TiC (titanium carbide) (space group P-6m2) by GGA-PBEsol -> near-Fermi-level density of states (DOS, window half-width ≈ 0.2 eV) 0.196 states/eV per atom, mean Fermi velocity ⟨vF⟩ 2.439 10⁵ m/s
Ru3CoW (space group Cm), +1% axial strain in the [001] direction by MS1 -> near-Fermi-level density of states (DOS, window half-width ≈ 0.2 eV) 0.914 states/eV per atom
Ir3Ge (space group Pm-3m), lattice fixed to that of Ni3Ge by rVV10 -> near-Fermi-level density of states (DOS, window half-width ≈ 0.2 eV) 0.835 states/eV per atom, mean Fermi velocity ⟨vF⟩ 3.281 10⁵ m/s, VRH shear modulus G 260.3 GPa, Hill-averaged Young's modulus 703.0 GPa, c11 983.1 GPa, c12 681.4 GPa
Ti3TaTl2C2 (space group P3m1), at 6 GPa by r²SCAN+SOC -> near-Fermi-level density of states (DOS, window half-width ≈ 0.2 eV) 0.318 states/eV per atom
Cu2AgI4 (space group P-42m), +2% equibiaxial strain in (110) by PBEsol+D3(BJ) -> near-Fermi-level density of states (DOS, window half-width ≈ 0.2 eV) 0.850 states/eV per atom
GaBi2SbTe6 (space group Pm) by r²SCAN+SOC -> near-Fermi-level density of states (DOS, window half-width ≈ 0.2 eV) 0.071 states/eV per atom
T′-lanthanum cuprate (space group I4/mmm), +5.4% [001]/[110] shear strain by GGA-PBEsol -> near-Fermi-level density of states (DOS, window half-width ≈ 0.2 eV) 0.150 states/eV per atom, E_strain 6.069 meV atom⁻¹, stress in shear 2.570 GPa
Mo3W2Ta3 (space group Immm), +2.4% axial strain along [010] at fixed cross-section by GGA-PBEsol -> near-Fermi-level density of states (DOS, window half-width ≈ 0.2 eV) 0.474 states/eV per atom, E_strain 11.32 meV atom⁻¹, σ (uniaxial, tension positive) 9.239 GPa